Simulation summary

When tetragonal ordered Mg0.5Zn0.5S (space group P-4m2) is calculated with r²SCANh, the energy of formation is -1.34 eV per atom.
When trigonal BrLaPt (space group P-3m1) is calculated with r2SCAN meta-GGA, the energy of formation is -1.70 eV per atom.
We ran r²SCANh on monoclinic O4TaTl (space group P2/c) and found that its energy of formation is -2.16 eV per atom.
We ran HSE06 hybrid DFT on Bi2NiO6 (space group P42/mnm) and found that its energy of formation is -0.88 eV per atom.